DFT results

Mg4SSe3 in Pm-3m, -1% uniaxial strain parallel to [001] by r2SCAN meta-GGA -> energy difference ΔE with respect to the unstrained lattice 0.747 meV per atom, tension-positive uniaxial stress -1.202 GPa
alpha-AgGaO2 in R-3m, +1% uniaxial strain parallel to [11-20] by r2SCAN meta-GGA -> energy difference ΔE with respect to the unstrained lattice 0.788 meV per atom, tension-positive uniaxial stress 2.090 GPa
K4GaBr5 in I4, +3% biaxial strain in the (001) plane by DFT-LDA -> energy difference ΔE with respect to the unstrained lattice 7.749 meV per atom, average in-plane normal stress (+ tensile, − compressive) 1.404 GPa
In4Al3As2Sb5 in R3m, +1% uniaxial strain along [0001] by r2SCAN meta-GGA -> energy difference ΔE with respect to the unstrained lattice 0.858 meV per atom, tension-positive uniaxial stress 0.896 GPa
Hf3PtS3Se5 in P3m1, +2% (0001) biaxial strain, out-of-plane dimension fixed by rVV10 -> energy difference ΔE with respect to the unstrained lattice 9.083 meV per atom, average in-plane normal stress (+ tensile, − compressive) 2.938 GPa
Cs3TaS2Se2 in Fmm2, +2% (001) biaxial strain, out-of-plane dimension fixed by r2SCAN meta-GGA -> energy difference ΔE with respect to the unstrained lattice 3.668 meV per atom, average in-plane normal stress (+ tensile, − compressive) 0.704 GPa
Mg5Se2Te3 in I-4m2, -0.8% uniaxial strain along [001] by TM -> energy difference ΔE with respect to the unstrained lattice 0.098 meV per atom, tension-positive uniaxial stress -0.128 GPa
Zr2CuAs4 in P-4m2, +0.75% equibiaxial strain in (001) by MACE-MPA-0 (machine-learned potential) -> energy difference ΔE with respect to the unstrained lattice 1.087 meV per atom, average in-plane normal stress (+ tensile, − compressive) 1.225 GPa
GeSi3 in P2/m, -1.5% equibiaxial strain in (010) by r2SCAN+rVV10 -> energy difference ΔE with respect to the unstrained lattice 6.371 meV per atom, average in-plane normal stress (+ tensile, − compressive) -3.336 GPa
monoclinic Ga2O3, +3% (010) biaxial strain, out-of-plane dimension fixed by PET-OMAD-S (machine-learned potential) -> energy difference ΔE with respect to the unstrained lattice 21.91 meV per atom, average in-plane normal stress (+ tensile, − compressive) 10.35 GPa
MgZn4Se2Te3 in I-4m2, +1.2% uniaxial strain parallel to [001] by DFT (PBEsol) -> energy difference ΔE with respect to the unstrained lattice 0.424 meV per atom, tension-positive uniaxial stress 0.465 GPa
NaInSe2 in P-3m1, -3% biaxial strain in the (0001) plane by DFT-LDA -> energy difference ΔE with respect to the unstrained lattice 16.83 meV per atom, average in-plane normal stress (+ tensile, − compressive) -3.952 GPa
AuGaTe2 in P1, +1% (001) biaxial strain, out-of-plane dimension fixed by rVV10 -> energy difference ΔE with respect to the unstrained lattice 1.369 meV per atom, average in-plane normal stress (+ tensile, − compressive) 0.692 GPa
YWN3 in R3c, -2% uniaxial strain parallel to [11-20] by PET-OMat-S+D3(BJ) (machine-learned potential) -> energy difference ΔE with respect to the unstrained lattice 3.023 meV per atom, tension-positive uniaxial stress -4.199 GPa
Pd4S in P-421c, +3.6% uniaxial strain along [100] by PET-OMat-S (machine-learned potential) -> energy difference ΔE with respect to the unstrained lattice 7.195 meV per atom, tension-positive uniaxial stress 4.202 GPa
Cd2Zn3S2Se3 in Imm2, +1.5% (001) biaxial strain, out-of-plane dimension fixed by DFT (PBEsol) -> energy difference ΔE with respect to the unstrained lattice 4.254 meV per atom, average in-plane normal stress (+ tensile, − compressive) 1.900 GPa